DFT results

DD-r2SCAN run on 4H-silicon carbide, Cl_{C}–H_{i} pair, hexagonal C site, spin moment 0 μB in charge state 0 and 1 μB in charge state -1 (remark: a lower electronic state was found; the carrier changes its orbital on the way; depends on the cell's size; such barriers missed their lab check, and real ones can be far lower) finished: Marcus capture barrier (electron capture at charge 0) = 0.02 eV, Marcus capture barrier (hole capture at charge -1) = 2.34 eV
DD-r2SCAN run on β-silicon nitride, O_{N}–v_{N} pair, at N sites with 3 Si neighbors (average 1.73 Å) and 3 Si neighbors (average 1.74 Å), spin moment 1 μB in the -1 charge state and 0 μB in the -2 charge state (remark: such barriers missed their lab check, and real ones can be far lower) finished: Marcus capture barrier (electron capture at charge -1) = 0.34 eV